DFT results

## amorphous Al2O3 with 7.2 OH per nm², aniline adsorbed, 1.11 nm² cell
rev-vdW-DF2//r2SCAN+rVV10 results
remark: not checked against measurements; one patch of a glass that a learned potential made; the slab has a lower form
molecular adsorption energy (negative if bound): -1.32 eV

## pristine C54-TiSi2(001), MoCl5 adsorbed on a full inhibitor layer of butanethiol (bound by BuSH → C4H9S* + H*; 5.1 per nm²), less one molecule per cell,, in-plane cell area 1.57 nm²
r2SCAN+rVV10 results
remark: not checked against measurements; includes a rearrangement of the surface; the slab has a lower form
molecular adsorption energy (negative if bound): -2.34 eV

## amorphous HfO2 with 6.7 OH/nm², HfCl4 adsorbed on a full inhibitor layer of bis(dimethylamino)dimethylsilane (bound by SiMe2(NMe2)2 + H* → SiC4H12N* + C2H7N; 1.7 per nm²), less one molecule per cell,, in-plane cell area 1.19 nm²
optB88-vdW//r2SCAN+rVV10 results
remark: not checked against measurements; one patch of a glass that a learned potential made
molecular adsorption energy (negative if bound): -2.05 eV

## amorphous MoO3 with an OH density of 4.1 nm⁻², as a model of native Mo oxide, HfCl4 adsorbed on a full inhibitor layer of butylphosphonic acid (bound by BuPO3H2 + OH* → PC4H10O3* + H2O; 3.4 per nm²), less one molecule per cell,, in-plane cell area 1.46 nm²
HSE06-D3(BJ)//r2SCAN+rVV10 results
remark: not checked against measurements; includes a rearrangement of the surface; one patch of a glass that a learned potential made; the reference layer relaxed to a lower form
molecular adsorption energy (negative if bound): -1.19 eV

## methylated amorphous SiO2 (a model of SiOCH), with 2.8 Si-CH3 and 1.4 OH per nm², carrying the product of O-H* + Ru(tmm)(CO)3 → O-Ru(CO)3(tmm·H)*, H2 adsorbed, in-plane cell area 1.45 nm²
optB88-vdW//r2SCAN+rVV10 results
remark: not checked against measurements; one patch of a glass that a learned potential made; the precursor's own reaction is doubtful; the slab may have a lower form
molecular adsorption energy (negative if bound): -0.09 eV

## clean Ru(0001), bis(cyclopentadienyl)ruthenium adsorbed on a full inhibitor layer of trimethoxy(propyl)silane (bound by Si(nPr)(OMe)3 → SiC6H15O3* + ½ H2; 1.9 per nm²), in-plane cell area 1.57 nm²
optB88-vdW//r2SCAN+rVV10 results
remark: not checked against measurements
molecular adsorption energy (negative if bound): -0.86 eV

## amorphous Si3N4 film surface with NH2 and NH site densities of 4.3 and 4.3 nm⁻², respectively, tricarbonyl(cycloheptatriene)molybdenum adsorbed on a full inhibitor layer of acetic acid (bound by AcOH + NH2* → C2H3O2* + NH3; 4.3 per nm²), less one molecule per cell,, in-plane cell area 1.16 nm²
ωB97M-V//r2SCAN+rVV10 results
remark: not checked against measurements; one patch of a glass that a learned potential made; the slab has a lower form
molecular adsorption energy (negative if bound): -0.96 eV

## bare Ge(100), with buckled dimers (p(2×2)), SiH4 adsorbed, 1.28 nm² cell
HSE06-D3(BJ)//r2SCAN+rVV10 results
remark: not checked against measurements
molecular adsorption energy (negative if bound): -0.48 eV